a shorted capacitor of polar (Pca21) Hf0.5Zr0.5O2 (001) between Ti-ended TiN(111) electrodes, 8 cation planes thick, ordered alloy, rock-salt TiN strained to fit the film, single domain, polarization counted from cubic fluorite, with Al in place of all the outermost cations and 1/2 O removed for each outermost cation at its top interface by RPBE on r²SCAN+rVV10 geometries (remark: not checked against measurements; an interface reacted) -> ΦBn(P↑) − ΦBn(P↓), averaged over both interfaces -0.21 eV, energy of the up-polarized state relative to the down-polarized state -0.48 J/m^2
hexagonal wurtzite Al₀.₆₇Sc₀.₃₃N(0001) slab between the Ti-terminated (111) surfaces of two TiN electrodes shorted together, 8 cation planes thick, ordered alloy with zigzag chains of the rarer cation, rock-salt TiN strained to fit the film, abrupt single-domain model, with Nb in place of the metal of the electrode's first plane at its top interface by RPBE on r²SCAN+rVV10 geometries (remark: not checked against measurements; the electrode is strained by up to 5.6%) -> ΦBn(P↑) − ΦBn(P↓), averaged over both interfaces -0.06 eV, energy of the up-polarized state relative to the down-polarized state -0.31 J/m^2
short-circuited TaN(111)/Hf₀.₅Zr₀.₅O₂(001)/TaN(111) capacitor with a polar Pca2_1 film and Ta-terminated electrodes, 8 cation planes thick, ordered alloy, rock-salt TaN strained to fit the film, abrupt single-domain model, polarization counted from cubic fluorite, with 1/2 O added and 1/2 H added for each outermost cation at its top interface by r²SCAN+rVV10 (remark: not checked against measurements; an electrode reconstructed) -> ΦBn(P↑) − ΦBn(P↓), averaged over both interfaces 0.12 eV, energy of the up-polarized state relative to the down-polarized state 0.11 J/m^2, top-contact voltage for zero energy difference between opposite polarizations, to linear order -0.09 V
shorted capacitor of wurtzite Al0.67Sc0.33N (0001) on Ti-ended TiN(111) and under W(110), 8 cation planes thick, ordered alloy with zigzag chains of the rarer cation, rock-salt TiN and bcc W strained to fit the film, abrupt single-domain model by RPBE on r²SCAN+rVV10 geometries (remark: not checked against measurements; the bottom electrode is strained by up to 5.6%) -> ΦBn(P↑) − ΦBn(P↓), averaged over both interfaces -0.29 eV, energy of the up-polarized state relative to the down-polarized state -0.98 J/m^2
ferroelectric orthorhombic (Pca2_1) Hf₀.₅Zr₀.₅O₂(111) sandwiched between short-circuited Ir(111) electrodes, 6 cation planes thick, ordered alloy, fcc Ir strained to fit the film, abrupt single-domain model, polarization counted from cubic fluorite, with 1 O added for each outermost cation at its top interface by RPBE on r²SCAN+rVV10 geometries (remark: not checked against measurements) -> ΦBn(P↑) − ΦBn(P↓), averaged over both interfaces -0.11 eV, energy of the up-polarized state relative to the down-polarized state -0.86 J/m^2
wurtzite Al₀.₆₇Sc₀.₃₃N(0001) capacitor with short-circuited Pt(111) electrodes, 8 cation planes thick, ordered alloy with zigzag chains of the rarer cation, fcc Pt strained to fit the film, single domain, with 1/3 F added for each outermost cation at its top interface by RPBE on r²SCAN+rVV10 geometries (remark: not checked against measurements; an interface reacted) -> ΦBn(P↑) − ΦBn(P↓), averaged over both interfaces -0.74 eV, energy of the up-polarized state relative to the down-polarized state 0.09 J/m^2
wurtzite Al₀.₆₇Sc₀.₃₃N(0001) capacitor with short-circuited Mo(110) electrodes, 8 cation planes thick, ordered alloy with zigzag chains of the rarer cation, bcc Mo strained to fit the film, abrupt single-domain model, with 1/3 H added for each outermost cation at its top interface by TASK on r²SCAN+rVV10 geometries (remark: not checked against measurements) -> ΦBn(P↑) − ΦBn(P↓), averaged over both interfaces -0.03 eV
zero-bias MIM junction of FE Hf₀.₅Zr₀.₅O₂(001) (Pca2_1) with W(110) on both sides, 8 cation planes thick, ordered alloy, bcc W strained to fit the film, single domain, polarization counted from cubic fluorite, with Ga in place of all the outermost cations and 1/2 O removed for each outermost cation at its top interface by r²SCAN+rVV10 (remark: not checked against measurements; an interface reacted) -> ΦBn(P↑) − ΦBn(P↓), averaged over both interfaces -0.76 eV, energy of the up-polarized state relative to the down-polarized state -1.23 J/m^2, top-contact voltage for zero energy difference between opposite polarizations, to linear order 1.21 V
shorted capacitor of wurtzite Al0.67Sc0.33N (0001) on Mo(110) and under Ti-ended TiN(111), 8 cation planes thick, ordered alloy with zigzag chains of the rarer cation, bcc Mo and rock-salt TiN strained to fit the film, abrupt single-domain model by LDA on r²SCAN+rVV10 geometries (remark: not checked against measurements; the top electrode is strained by up to 5.6%) -> ΦBn(P↑) − ΦBn(P↓), averaged over both interfaces 0.33 eV, energy of the up-polarized state relative to the down-polarized state 0.95 J/m^2
zero-bias MIM junction of FE Hf₀.₅Zr₀.₅O₂(001) (Pca2_1) with Mo(110) on both sides, 8 cation planes thick, ordered alloy, bcc Mo strained to the oxide's in-plane lattice, abrupt single-domain model, P relative to fluorite (cubic), top Mo electrode with its interface plane replaced by Pt by r²SCAN+rVV10 (remark: not checked against measurements; an electrode reconstructed) -> ΦBn(P↑) − ΦBn(P↓), averaged over both interfaces 0.68 eV, energy of the up-polarized state relative to the down-polarized state -1.31 J/m^2, top-contact voltage for zero energy difference between opposite polarizations, to linear order 1.13 V
zero-bias MIM junction of FE HfO₂(111) (Pca2_1) with Ru(0001) on both sides, 6 cation planes thick, hcp Ru strained to fit the film, abrupt single-domain model, polarization counted from cubic fluorite, with 1/2 F added for each outermost cation at its top interface by TASK on r²SCAN+rVV10 geometries (remark: not checked against measurements) -> ΦBn(P↑) − ΦBn(P↓), averaged over both interfaces -0.27 eV
ferroelectric orthorhombic (Pca2_1) Hf₀.₅Zr₀.₅O₂(111) sandwiched between short-circuited Pt(111) electrodes, 6 cation planes thick, ordered alloy, fcc Pt strained to fit the film, abrupt single-domain model, polarization counted from cubic fluorite, with Si in place of all the outermost cations at its top interface by PBEsol on r²SCAN+rVV10 geometries (remark: not checked against measurements; an electrode reconstructed; rough, as the potential in the film isn't linear) -> ΦBn(P↑) − ΦBn(P↓), averaged over both interfaces -0.91 eV